DFT results

[DFT-HSE06] Cu5SnAs (copper tin arsenide) [#123], Ge substitutional on As, substitution level 1/4: density of states within about 0.4 eV of the Fermi energy = 0.228 states/eV per atom
[rev-vdW-DF2] PtHf4Se6Te4 [#156]: density of states within about 0.4 eV of the Fermi energy = 0.203 states/eV per atom